DFT results

r²SCAN+rVV10 gives the cubic LaSb(100)/tetragonal ZnSb2O6(100) interface (remark: this method failed a lab check: work of separation) a W_sep of 1.94 J m⁻².